{"compound": "amorphous indium gallium zinc oxide with an atomic ratio of In:Ga:Zn = 1:3:6", "system": "Ga atom (neighbours O at 1.85, 1.87 and 1.91 Å; H at 1.85 Å; nearest metal Ga at 2.72 Å; 1.8 Å from the defect) at an O vacancy holding one H (charge 0; as H on metal; the missing O was bonded to 1 Ga and 3 Zn; nearest metals Ga at 1.8 Å, Zn at 1.9 Å, Zn at 2.4 Å, Zn at 2.7 Å and Ga at 2.9 Å)", "method": "HSE06 on r²SCAN geometries", "remark": "not checked against measurements; a learned potential made the glass; it may ionize in a larger cell; this method's Ga and In couplings were 30 to 70% too small in two measured radicals; the isotropic part lacks core polarization; this form is never the stable one in HSE06", "isotropic hyperfine coupling a_iso of gallium-69 [MHz]": 1084, "principal hyperfine parameter Aii(⁶⁹Ga), smallest by absolute value [MHz]": 1047, "principal value of A(⁶⁹Ga) with the second-largest magnitude [MHz]": 1051, "largest-magnitude principal component of the gallium-69 hyperfine interaction [MHz]": 1155}
{"compound": "amorphous indium gallium zinc oxide with an atomic ratio of In:Ga:Zn = 2:3:1", "system": "Ga atom (neighbours O at 1.81, 1.86, 1.86 and 1.88 Å; nearest metal In at 3.02 Å; 4.84 Å from the defect) at an O vacancy holding two H (charge +1; as H2; the missing O was bonded to 1 In, 2 Ga and 1 Zn; nearest metals Ga at 2.1 Å, Ga at 2.3 Å, In at 2.4 Å, Zn at 2.8 Å and Ga at 3.4 Å)", "method": "LAK on r²SCAN geometries", "remark": "not checked against measurements; a learned potential made the glass; the isotropic part lacks core polarization; this form is never the stable one in HSE06", "isotropic hyperfine coupling a_iso of gallium-69 [MHz]": 89.0, "principal hyperfine parameter Aii(⁶⁹Ga), smallest by absolute value [MHz]": 85.0, "principal value of A(⁶⁹Ga) with the second-largest magnitude [MHz]": 85.0, "largest-magnitude principal component of the gallium-69 hyperfine interaction [MHz]": 98.0}
{"compound": "amorphous In-Ga-Zn oxide (In:Ga:Zn = 1:3:2)", "system": "Ga atom (neighbours O at 1.83, 1.85, 1.95 and 1.96 Å; nearest metal Zn at 2.91 Å; 7.13 Å from the defect) at an O vacancy holding one H (charge 0; as H on metal; the missing O was bonded to 2 Ga and 1 Zn; nearest metals Ga at 1.9 Å, Zn at 1.9 Å, Ga at 2.5 Å, Ga at 3.2 Å and In at 3.4 Å)", "method": "HSE06 on r²SCAN geometries", "remark": "not checked against measurements; a learned potential made the glass; this method's Ga and In couplings were 30 to 70% too small in two measured radicals; the isotropic part lacks core polarization; this form is never the stable one in HSE06", "isotropic hyperfine coupling a_iso of gallium-69 [MHz]": 40.2, "principal hyperfine parameter Aii(⁶⁹Ga), smallest by absolute value [MHz]": 38.7, "principal value of A(⁶⁹Ga) with the second-largest magnitude [MHz]": 38.9, "largest-magnitude principal component of the gallium-69 hyperfine interaction [MHz]": 43.0}
{"compound": "non-crystalline Ga2O3", "system": "Ga atom (neighbours O at 1.80, 1.82, 1.85 and 1.92 Å; nearest metal Ga at 2.93 Å; 2.25 Å from the defect) at an O vacancy holding one H (charge 0; as H on metal; the missing O was bonded to 3 Ga; nearest metals Ga at 1.1 Å, Ga at 1.8 Å, Ga at 3.0 Å, Ga at 3.5 Å and Ga at 3.7 Å)", "method": "r2SCAN meta-GGA", "remark": "not checked against measurements; a learned potential made the glass; this method's Ga and In couplings were 30 to 70% too small in two measured radicals; the isotropic part lacks core polarization; this form is never the stable one in HSE06", "isotropic hyperfine coupling a_iso of gallium-69 [MHz]": -24.4, "principal hyperfine parameter Aii(⁶⁹Ga), smallest by absolute value [MHz]": -21.4, "principal value of A(⁶⁹Ga) with the second-largest magnitude [MHz]": -25.7, "largest-magnitude principal component of the gallium-69 hyperfine interaction [MHz]": -26.2}
{"compound": "amorphous indium gallium zinc oxide with an atomic ratio of In:Ga:Zn = 2:2:1", "system": "Ga atom (neighbours O at 1.80, 1.91, 2.02, 2.03 and 2.04 Å; nearest metal Ga at 2.82 Å; 3.0 Å from the defect) at interstitial H (charge 0; as H on metal; nearest metals Zn at 2.0 Å, Zn at 2.1 Å, Ga at 2.8 Å, Zn at 2.9 Å and Ga at 3.0 Å)", "method": "LAK on r²SCAN geometries", "remark": "a learned potential made the glass; the isotropic part lacks core polarization; this form is never the stable one in HSE06", "isotropic hyperfine coupling a_iso of gallium-69 [MHz]": -32.5, "principal hyperfine parameter Aii(⁶⁹Ga), smallest by absolute value [MHz]": -30.9, "principal value of A(⁶⁹Ga) with the second-largest magnitude [MHz]": -33.0, "largest-magnitude principal component of the gallium-69 hyperfine interaction [MHz]": -33.5}
{"compound": "amorphous gallium zinc oxide with an atomic Ga:Zn ratio of 5:1", "system": "Ga atom (neighbours O at 1.84, 1.88, 1.89 and 1.98 Å; nearest metal Ga at 2.89 Å; 1.8 Å from the defect) at an O vacancy (charge +1; the missing O was bonded to 3 Ga; nearest metals Ga at 1.8 Å, Ga at 1.9 Å, Ga at 2.5 Å, Zn at 3.1 Å and Ga at 3.4 Å)", "method": "HSE06 on r²SCAN geometries", "remark": "not checked against measurements; a learned potential made the glass; this method's Ga and In couplings were 30 to 70% too small in two measured radicals; the isotropic part lacks core polarization; this form is never the stable one in HSE06", "isotropic hyperfine coupling a_iso of gallium-69 [MHz]": 519, "principal hyperfine parameter Aii(⁶⁹Ga), smallest by absolute value [MHz]": 494, "principal value of A(⁶⁹Ga) with the second-largest magnitude [MHz]": 497, "largest-magnitude principal component of the gallium-69 hyperfine interaction [MHz]": 565}
{"compound": "amorphous InGaZnO4 cooled from the melt at 270 K/ps", "system": "Ga atom (neighbours O at 1.81, 1.87 and 1.88 Å; H at 1.62 Å; nearest metal Zn at 2.83 Å; 1.62 Å from the defect) at an O vacancy holding one H (charge 0; as H on metal; the missing O was bonded to 2 In and 1 Ga; nearest metals Ga at 1.7 Å, In at 2.3 Å, In at 3.3 Å, Ga at 3.5 Å and Zn at 3.7 Å)", "method": "r2SCAN meta-GGA", "remark": "not checked against measurements; a learned potential made the glass; this method's Ga and In couplings were 30 to 70% too small in two measured radicals; the isotropic part lacks core polarization; this form is never the stable one in HSE06", "isotropic hyperfine coupling a_iso of gallium-69 [MHz]": 56.9, "principal hyperfine parameter Aii(⁶⁹Ga), smallest by absolute value [MHz]": 53.8, "principal value of A(⁶⁹Ga) with the second-largest magnitude [MHz]": 54.2, "largest-magnitude principal component of the gallium-69 hyperfine interaction [MHz]": 62.9}
{"compound": "amorphous gallium zinc oxide with an atomic Ga:Zn ratio of 1:5", "system": "Ga atom (neighbours O at 1.85, 1.85 and 1.89 Å; nearest metal Zn at 2.61 Å; 2.51 Å from the defect) with the most spin in its sphere at an O vacancy holding one H (charge 0; as H on metal; the missing O was bonded to 2 Ga and 1 Zn; nearest metals Ga at 1.9 Å, Ga at 2.0 Å, Ga at 2.5 Å, Zn at 2.5 Å and Zn at 3.1 Å)", "method": "HSE06 on r²SCAN geometries", "remark": "not checked against measurements; a learned potential made the glass; this method's Ga and In couplings were 30 to 70% too small in two measured radicals; the isotropic part lacks core polarization; this form is never the stable one in HSE06", "isotropic hyperfine coupling a_iso of gallium-69 [MHz]": 1864, "principal hyperfine parameter Aii(⁶⁹Ga), smallest by absolute value [MHz]": 1788, "principal value of A(⁶⁹Ga) with the second-largest magnitude [MHz]": 1792, "largest-magnitude principal component of the gallium-69 hyperfine interaction [MHz]": 2011}
{"compound": "amorphous indium gallium zinc oxide with an atomic ratio of In:Ga:Zn = 1:1:4", "system": "Ga atom (neighbours O at 1.82, 1.89, 1.89, 2.04 and 2.09 Å; nearest metal Zn at 2.84 Å; 2.35 Å from the defect) at interstitial H (charge 0; as H on metal; nearest metals Zn at 1.8 Å, Zn at 2.1 Å, Ga at 2.4 Å, Zn at 2.4 Å and Zn at 2.9 Å)", "method": "r2SCAN meta-GGA", "remark": "a learned potential made the glass; this method's Ga and In couplings were 30 to 70% too small in two measured radicals; the isotropic part lacks core polarization; this form is never the stable one in HSE06", "isotropic hyperfine coupling a_iso of gallium-69 [MHz]": -50.5, "principal hyperfine parameter Aii(⁶⁹Ga), smallest by absolute value [MHz]": -49.5, "principal value of A(⁶⁹Ga) with the second-largest magnitude [MHz]": -50.1, "largest-magnitude principal component of the gallium-69 hyperfine interaction [MHz]": -52.0}
{"compound": "amorphous gallium zinc oxide with an atomic Ga:Zn ratio of 1:2", "system": "Ga atom (neighbours O at 1.79, 1.81, 1.85 and 1.91 Å; nearest metal Zn at 2.78 Å; 3.56 Å from the defect) at an O vacancy (charge +1; the missing O was bonded to 2 Ga and 2 Zn; nearest metals Ga at 1.7 Å, Zn at 2.4 Å, Zn at 2.7 Å, Ga at 2.9 Å and Zn at 3.3 Å)", "method": "LAK on r²SCAN geometries", "remark": "not checked against measurements; a learned potential made the glass; it may ionize in a larger cell; the isotropic part lacks core polarization; this form is never the stable one in HSE06", "isotropic hyperfine coupling a_iso of gallium-69 [MHz]": 23.3, "principal hyperfine parameter Aii(⁶⁹Ga), smallest by absolute value [MHz]": 21.2, "principal value of A(⁶⁹Ga) with the second-largest magnitude [MHz]": 22.0, "largest-magnitude principal component of the gallium-69 hyperfine interaction [MHz]": 26.6}
{"compound": "amorphous indium gallium oxide with an atomic In:Ga ratio of 1:5", "system": "Ga atom (neighbours O at 1.85, 1.85, 1.89 and 2.19 Å; H at 1.69 Å; nearest metal Ga at 2.96 Å; 1.69 Å from the defect) at an O vacancy holding one H (charge 0; as H on metal; the missing O was bonded to 3 Ga; nearest metals Ga at 1.9 Å, Ga at 1.9 Å, Ga at 2.0 Å, Ga at 3.1 Å and Ga at 3.6 Å)", "method": "r2SCAN meta-GGA", "remark": "not checked against measurements; a learned potential made the glass; this method's Ga and In couplings were 30 to 70% too small in two measured radicals; the isotropic part lacks core polarization; this form is never the stable one in HSE06", "isotropic hyperfine coupling a_iso of gallium-69 [MHz]": 155, "principal hyperfine parameter Aii(⁶⁹Ga), smallest by absolute value [MHz]": 147, "principal value of A(⁶⁹Ga) with the second-largest magnitude [MHz]": 147, "largest-magnitude principal component of the gallium-69 hyperfine interaction [MHz]": 171}
{"compound": "amorphous gallium zinc oxide with an atomic Ga:Zn ratio of 1:1", "system": "Ga atom (neighbours O at 1.81, 1.85, 1.93 and 1.97 Å; nearest metal Ga at 3.07 Å; 2.13 Å from the defect) at an O vacancy (charge +1; the missing O was bonded to 1 Ga and 3 Zn; nearest metals Zn at 1.9 Å, Zn at 2.0 Å, Zn at 2.1 Å, Ga at 2.1 Å and Ga at 3.2 Å)", "method": "LAK on r²SCAN geometries", "remark": "not checked against measurements; a learned potential made the glass; the isotropic part lacks core polarization; this form is never the stable one in HSE06", "isotropic hyperfine coupling a_iso of gallium-69 [MHz]": 26.8, "principal hyperfine parameter Aii(⁶⁹Ga), smallest by absolute value [MHz]": 23.5, "principal value of A(⁶⁹Ga) with the second-largest magnitude [MHz]": 23.7, "largest-magnitude principal component of the gallium-69 hyperfine interaction [MHz]": 33.3}